Crystal & Space group & Case & Functional & Remark & Result \\
\hline
PbAs$_{2}$Nb$_{2}$O$_{9}$ & I4/mmm & - & MACE-MPA-0+D3(BJ) (machine-learned potential) & without LO-TO splitting & highest optical phonon frequency at Γ 887 cm⁻¹ \\
L10 NiZn & - & -1% [110] uniaxial strain & DFT (PBEsol) & - & calculated energy band gap 0.00 eV \\